Calculated properties

Q: What does DFT-r2SCAN give for JBW zeolite silica?
A: The mean Bader atomic volume of silicon is 2.7 Å³ and the mean Bader atomic volume of oxygen is 18.5 Å³.

Task: estimate the DFT-r2SCAN result for BaMg11Al (C2/m).
Answer: mean Bader atomic volume of barium 30.8 Å³, mean Bader atomic volume of magnesium 17.6 Å³ and mean Bader atomic volume of aluminum 64.2 Å³